DFT results

Q: What does DD-PBE0 on HSE06 geometries give for P on Si's site next to Ti on Hf's site in HfSiO4 [I41/amd] (charge -2, spin 1/2, about C1 symmetry, nucleus: Ti with 7 O at 2.05 to 2.55 Å, part of the defect and with the most spin) (remark: transition-metal guests' couplings missed their lab check; the orbital term is left out, and may be large)?
A: The axial component of the ⁴⁷Ti hyperfine tensor, (A∥ − a_iso)/2 is 18.5 MHz.

Task: estimate the harmonic transition-state theory on RPBE//rev-vdW-DF2 result for the reaction Ir(CH2CHCH2)(CO)2* → Ir(CO)2* + CH2CHCH2* on Ir(100).
Answer: log10(kf/s⁻¹) at 200 °C 11.1, log10(kf/s⁻¹) at 300 °C 11.5, log10(kf/s⁻¹) at 400 °C 11.7 and log10 of the reverse rate coefficient in s⁻¹ per surface site at 300 °C, for unit coverages of the reacting species 6.9

Q: What does PBEsol give for the band of the Hf-O stretch of OH bonded to Hf and Zn (one mode per cell) at the reacting site after the step Hf-O-H* + ZnEt2 → Hf-O-ZnEt* + C2H6 (earlier: HfCl4 binds at O-H and loses Cl as HCl, then H2O replaces the grafted group's Cl with OH, releasing HCl (three times)) on hydroxylated α-cristobalite SiO2(101) (single silanols, 4.9 OH/nm²) (in-plane cell area of 1.6 nm²) (remark: not checked against measurements; another conformer than in r2SCAN+rVV10; the product may have lower forms)?
A: The IR intensity per cell with the field normal to the surface is 18 km/mol.

Q: What does ωB97M-V without VV10//ωB97X-D3(BJ) give for gaseous Ge(MeCp)2 (name: bis(methylcyclopentadienyl)germanium) (remark: not checked against measurements)?
A: The electronic contribution to the mean static polarizability is 25.9 Å^3.